DFT results

amorphous HfO$_2$ surface at a coverage of 6.7 F atoms per nm², surface Hf atom (bonded to 3 O and 3 F, and to O of the adsorbate; 2.7 Å below the adsorbate-free surface's top heavy atom) beside intact adsorbed MoO2Cl2, adsorption density 0.84 nm⁻² / HSE06 ΔSCF on r2SCAN+rVV10 geometries (remark: its lab check passed, but had no case like this; one small patch, and a learned potential made the glass; the surface is metastable, as it has a lower form; at best metastable, as a reacted form is lower; less sure for a transition metal in a compound) / Hf 4f7/2 relative binding energy (substrate line set to zero): 0.76 eV
amorphous Ta2O5 with 4.7 OH per nm², Hf atom (in C8H26HfN4; bonded to 4 N, and to 2 O of the surface) of reacted Hf(NMe2)4 (turned into C8H26HfN4 (with H2 from the slab, on O)), coverage 0.79 per nm² / HSE06 ΔSCF on r2SCAN+rVV10 geometries (remark: not checked against measurements; one small patch, and a learned potential made the glass; the surface is metastable, as it has a lower form; other products may be lower; less sure for a transition metal in a compound) / Hf 4f7/2 binding energy shift relative to Hf bonded to 4 N in gas-phase Hf(NMe2)4: 0.85 eV
hydroxylated alpha-phase Al$_2$O$_3$ (0001) with 15.3 × 10¹⁴ bridging OH groups per cm², Hf atom (in C9H24HfN3; bonded to 3 N, and to 3 O of the surface) of the adsorbed product of the step O-H* + Hf(NEtMe)4 → O-Hf(NEtMe)3* + HNEtMe, adsorption density 0.73 nm⁻² / HSE06 ΔSCF on r2SCAN+rVV10 geometries (remark: not checked against measurements; the product may have lower forms; less sure for a transition metal in a compound) / shift in Hf 4f7/2 binding energy from that of Hf with 4 N nearest neighbours in Hf(NEtMe)4 vapour: -0.75 eV
pristine Pd(111), Hf atom (bonded to 3 N and 5 C) of intact adsorbed HfCp(NMe2)3, adsorption density 0.95 nm⁻² / RPBE ΔSCF on r2SCAN+rVV10 geometries (remark: not checked against measurements; less sure for a transition metal in a compound) / core-level Hf 4f7/2 binding-energy shift (relative to Hf bonded to 3 N and 5 C in gaseous HfCp(NMe2)3, after adding the adsorbate-free surface's work function): 0.72 eV
β-Si$_3$N$_4$ (10-10) surface without adsorbates, Hf atom (bonded to 4 Cl, and to 2 N of the surface) of intact adsorbed HfCl4, adsorption density 0.76 nm⁻² / PBEsol ΔSCF on r2SCAN+rVV10 geometries (remark: not checked against measurements; partly dissociated, with a bond stretched by over 18%; at best metastable, as a reacted form is lower; less sure, as electrons probably drifted into a level that the hole pulls down; less sure for a transition metal in a compound) / Hf 4f7/2 core-level shift with respect to Hf bound to 4 Cl atoms in gaseous HfCl$_4$: -0.25 eV
Ru(0001) with 1 ML of H in fcc sites, Hf atom (in a molecule with no bond to the surface; bonded to 4 O) of intact adsorbed Hf(OMe)4, adsorption density 0.99 nm⁻² / r2SCAN ΔSCF on r2SCAN+rVV10 geometries (remark: not checked against measurements; the hole is probably overscreened in this small cell; less sure for a transition metal in a compound) / core-level Hf 4f7/2 binding-energy shift (relative to Hf bonded to 4 O in gaseous Hf(OMe)4, after adding the adsorbate-free surface's work function): -0.40 eV / final-state (screening) part of the Hf 4f7/2 shift (relative to Hf bonded to 4 O in gaseous Hf(OMe)4, after adding the adsorbate-free surface's work function): -1.25 eV